molybdenite (molybdenum disulphide) [P6_3/mmc, hexagonal], v(S)-v(S) complex, 2H polytype, at the measured lattice, charge 0, atom: S with 3 Mo at 2.38 to 2.44 Å, 3.1 Å from the defect
functional: r²SCAN
remark: the vacancy's electrons may be shared out unevenly
ground-state partial charge on sulfur from Bader analysis: -0.62 e
Δq_Bader(S) relative to the pristine bulk: 0.00 e

gaseous carbonyl sulfide (COS), S atom (bonded to C), isolated molecular species
functional: r²SCAN on r²SCAN+rVV10 geometries
initial-state Bader charge of S (no core hole): 0.51 e
Bader charge on S in the core-hole state, including the charge of the hole: 0.50 e

clean NiAl(110) surface, S atom (bonded to 2 C, and to Ni of the surface) of intact adsorbed thiophene, coverage 1.08 × 10¹⁴ cm⁻²
functional: r²SCAN on r²SCAN+rVV10 geometries
initial-state Bader charge of S (no core hole): 0.00 e
Bader charge on S in the core-hole state, including the charge of the hole: -0.12 e
change in adsorbate Bader electron population from the ground state to the core-hole state (overestimates electron transfer): 0.74

silicon [Fd-3m, cubic], S_Si at the (111) CTB, charge state 0
functional: r²SCAN (VASP)
Bader charge of S at the site nearest the fault plane: -1.0 e
minimum S–Si separation for the site nearest the fault plane: 2.449 Å
off-site shift Δr(S) at the site closest to the fault: 0.00 Å
QTAIM charge of S at a site remote from the fault: -1.0 e
smallest sulfur–silicon separation well away from the fault: 2.438 Å
off-center displacement of S far from the fault: 0.01 Å

2H-tungsten disulfide, C(S)-v(W) complex, 2H polytype, experimental lattice constants, charge state -2
functional: r²SCAN
Bader partial charge q on one sulfur atom lying 4.0 Å from the defect center: -0.74 e
Bader partial charge q on one tungsten atom lying 4.1 Å from the defect center: 1.40 e
Bader partial charge q on one sulfur atom lying 4.3 Å from the defect center: -0.72 e

alpha-quartz SiO2 [P3221], Al on Si's site next to S on O's site, charge +1, atom: S with 1 O at 1.79 Å and 1 Si at 2.18 Å, part of the defect
functional: r²SCAN
ground-state partial charge on sulfur from Bader analysis: -0.16 e

clean (111) surface of copper, S atom (in OS; bonded to O, and to 2 Cu of the surface) of reacted SOCl2 (split into OS (on Cu) and 2 × Cl (on Cu)), coverage 1.14 × 10¹⁴ cm⁻²
functional: r²SCAN on r²SCAN+rVV10 geometries
remark: other products may be lower
initial-state Bader charge of S (no core hole): 0.42 e
Bader charge on S in the core-hole state, including the charge of the hole: 0.20 e
change in adsorbate Bader electron population from the ground state to the core-hole state (overestimates electron transfer): 0.94

OH-terminated amorphous Al2O3 (7.2 OH nm⁻²), S atom (bonded to O and Al of the surface; accepting an H bond from O) of reacted atomic S (turned into HOS (with OH from the slab, on Al)), coverage 0.90 × 10¹⁴ cm⁻²
functional: r²SCAN on r²SCAN+rVV10 geometries
remark: one small patch, and a learned potential made the glass; the surface is metastable, as it has a lower form; other products may be lower
initial-state Bader charge of S (no core hole): -0.26 e